Relaxed structures from a DFT study of the reaction PtCl2(CO)2* → PtCl(CO)2* + Cl* on Si-terminated PtSi(011) (axes b < a < c) precovered with 5.7 Cl per nm²

They can include metastable forms and reference structures, such as a clean host or a free molecule. Learned potentials proposed many of the starting structures, and made any amorphous part.

A slab (Cl9Pt48Si48), relaxed in rev-vdW-DF2 with the first 48 atoms held:
105
Lattice="13.2958 0 0 -5.9615 11.8844 0 0 0 27.5" pbc="T T F"
Si 6.135 1.099 6
Si 12.101 1.52 6
Si 1.321 4.07 6
Si 7.286 4.491 6
Si -3.494 7.041 6
Si 2.472 7.462 6
Si 4.988 10.012 6
Si -2.342 10.433 6
Pt 3.877 0.831 6.859
Pt 8.06 2.352 6.859
Pt -0.938 3.802 6.859
Pt 3.245 5.323 6.859
Pt 7.544 6.773 6.859
Pt -1.569 8.294 6.859
Pt 2.729 9.744 6.859
Pt 6.912 11.265 6.859
Pt 10.164 0.376 7.21
Pt 1.167 1.826 7.21
Pt 5.35 3.347 7.21
Pt 9.648 4.797 7.21
Pt 0.535 6.318 7.21
Pt 4.834 7.768 7.21
Pt -4.279 9.289 7.21
Pt 0.019 10.739 7.21
Si 7.906 0.108 8.069
Si 10.422 2.658 8.069
Si 3.091 3.079 8.069
Si 5.607 5.629 8.069
Si -1.723 6.051 8.069
Si 0.793 8.601 8.069
Si 6.758 9.022 8.069
Si -4.021 11.572 8.069
Si 4.608 0.151 9.099
Si 7.124 2.701 9.099
Si -0.206 3.122 9.099
Si 2.31 5.672 9.099
Si 8.275 6.093 9.099
Si -2.505 8.643 9.099
Si 3.461 9.065 9.099
Si 5.977 11.615 9.099
Pt 0.567 0.984 9.958
Pt 4.866 2.433 9.958
Pt 9.049 3.955 9.958
Pt 0.051 5.405 9.958
Pt 4.234 6.926 9.958
Pt 8.533 8.376 9.958
Pt -0.58 9.897 9.958
Pt 3.719 11.347 9.958
Pt 6.944 0.466 10.306
Pt 11.177 1.955 10.263
Pt 2.126 3.44 10.276
Pt 6.368 4.925 10.263
Pt -2.674 6.424 10.29
Pt 1.542 7.913 10.258
Pt 5.789 9.383 10.27
Pt -3.275 10.866 10.259
Si 2.855 1.294 11.07
Si 8.941 1.645 11.092
Si -1.957 4.267 11.081
Si 4.127 4.617 11.077
Si 6.529 7.236 11.079
Si -0.699 7.612 11.135
Si 1.698 10.201 11.107
Si 7.782 10.558 11.081
Si -1.604 10.124 12.225
Si -0.453 1.206 12.294
Si 5.534 1.622 12.285
Si 8.044 4.191 12.287
Si 0.718 4.538 12.27
Si 3.224 7.144 12.259
Si 9.214 7.565 12.297
Si 4.393 10.538 12.293
Pt 0.859 6.812 12.895
Pt -3.94 9.871 13.045
Pt 10.499 0.968 13.052
Pt 1.549 2.371 13.07
Pt 5.701 3.931 13.062
Pt 10.038 5.38 13.078
Pt 5.217 8.32 13.057
Pt 0.357 11.282 13.133
Pt 3.576 0.422 13.154
Pt 7.828 1.906 13.178
Pt -1.245 3.388 13.167
Pt 3.031 4.847 13.169
Pt 7.248 6.362 13.171
Pt 2.464 9.369 13.159
Pt 6.687 10.799 13.176
Pt -1.767 7.901 13.282
Si 1.301 0.145 14.113
Si 3.811 2.709 14.112
Si 9.784 3.136 14.112
Si -0.997 5.724 14.101
Si 4.967 6.092 14.104
Si 7.476 8.654 14.113
Si 2.631 11.643 14.115
Si -0.315 9.422 14.521
Cl 1.35 8.498 15.551
Cl 0.951 0.318 16.138
Cl 4.177 2.428 16.122
Cl 9.393 3.349 16.126
Cl -0.56 5.385 16.093
Cl 4.555 6.299 16.118
Cl 7.838 8.389 16.127
Cl 3.041 11.476 16.131
Cl -1.402 10.107 16.158
